First-principles data

r2SCAN on HSE06 geometries predicts that Cl on O's site next to interstitial F in monoclinic ZrO2 [P21/c] (charge -1, spin 1/2, on the O site with 3 Zr at a mean 2.09 Å, about C1 symmetry, nucleus: Zr with 7 O at 2.06 to 2.28 Å, 3.16 Å from the atom with the most spin) (remark: hardly checked against measurements for such a metal; much of the isotropic part may be the PAW potential's error; the isotropic part is numerically unsure by about 3 MHz; the orbital term is left out, and may be large; the isotropic part lacks core polarization; in a test radical the isotropic part was over 25% off the all-electron value) has an a_iso(⁹¹Zr) of 24.5 MHz.